Calculated properties

* intact Si–O bond near the interface of monoclinic-phase HfO2(001) on amorphous SiO2, 0.6 Å into the amorphous SiO2 from interface 1, total charge 0, reaction: Si-O + a free H atom → Si• + H-O: r²SCAN+rVV10 (remark: one path at one site in one model; the bonds that change differ from those named; not checked against measurements) E_a,fwd 0.47 eV, reverse reaction barrier 0.44 eV, total-energy change from initial to final state 0.03 eV
* diamond cubic silicon (No. 227), substitutional antimony paired with substitutional carbon, total magnetic moment 0 μB for q = +1 and 1 μB for q = 0: HISS (remark: the pair isn't bound at some charges; such values missed their lab check) ΔE_rel at q = +1, initial geometry q = 0 0.72 eV, Huang–Rhys factor on the q = +1 potential energy surface, starting from the q = 0 structure 18, effective harmonic phonon energy of the q = +1 potential energy curve in the +1/0 configuration coordinate diagram 41 meV, effective harmonic phonon energy of the q = 0 potential energy curve in the +1/0 configuration coordinate diagram 22 meV, full width at half maximum of the emission band at 0 K for hole capture at charge 0 0.32 eV
* bare Ru(0001), band of the C-C stretch of CH bonded to two C and two Ru (mixed with the Ru-C stretch of C bonded to two C and four Ru; bend of CH bonded to two C and two Ru; the lower in wavenumber of 2 such; one mode per cell) at the reacting site after the step RuCp2 → C10H9Ru* + H* (RuCp2 dissociates at a C-H bond of a ring), 1.0 nm² cell: rev-vdW-DF2 (remark: the product may have lower forms) average length of the stretching bonds 1.506 angstrom
* dimerized Si0.5Ge0.5(100)-(2×1) with all dimer atoms singly capped by fluorine, etch step H(g) → H (on the site's neighbour Ge), with the surface's Ge-Ge parted (the first reaction of H• near the Ge-Ge back bond of (*Ge)(*Si)(*SiF)GeF), near the site: one Ge that starts bonded to Si at 2.37, Ge at 2.43, Ge at 2.45 and Ge at 2.45 Å, 1.22 nm² cell: r²SCAN+rVV10 (remark: its k-points omit Γ, so the gap may be too wide; one random arrangement of the alloy) highest occupied orbital energy of the initial slab on the absolute vacuum scale -7.05 eV, lowest unoccupied level of the slab relative to the vacuum level before reaction -5.64 eV
* hexagonal gallium(III) nitride, missing gallium atom paired with a boron substitutional on gallium, most stable configuration of each charge state: r²SCAN (remark: not checked against measurements) charge-state transition level (−/2−) referenced to the VBM 1.42 eV, shift per unit pressure of the (-1/-2) defect level measured from the valence band edge, E_T − E_V 4 meV/GPa, ∂(E_CBM − ε(-1/-2))/∂P 32 meV/GPa
* alpha-quartz germania, phosphorus substitutional on germanium paired with an aluminum substitutional on germanium, charge +1, spin 1/2, about C1 symmetry, nucleus: P with 4 O at 1.52 to 1.55 Å, part of the defect, 4.12 Å from the atom with the most spin: r²SCAN on HSE06 geometries (remark: HSE06, which gave the structure, may spread the hole too far) local spin population from Voronoi analysis 0.000 electrons
* 4H-SiC (P63mc), interstitial H next to interstitial O, net spin 1 μB at charge 0 and 0 μB at charge -1, in a metastable form at charge -1: HISS (remark: one charge is never the lowest (negative U); such values missed their lab check) vertical excitation energy from the defect level to the CBM, initial charge state -1 0.93 eV, vertical emission energy for radiative capture of a hole by the defect in charge state -1 2.75 eV
* [In(H3SiO4)2(H2O)5]⁺ in aqueous solution, pentagonal bipyramidal, singlet, ligand bound by 2 O, protonated at O ×6; ligand, in any protonation state: silicate: B3LYP-D4/C-PCM with 12 explicit outer waters mean In–O_ligand bond distance 2.078 angstrom, ⟨r(In–OH2)⟩ 2.357 angstrom, H-bond count with outer waters (solute as donor) 12, H-bond count with outer waters (solute as acceptor) 5